Calculated properties

1. Ca3NSb (space group Pm-3m), +2.4% uniaxial strain along [001]: PW91 theoretical direct band gap 0.317 eV
2. antifluorite Li$_2$Se, under an applied pressure of 4 GPa: vdW-DF-cx theoretical direct band gap 3.749 eV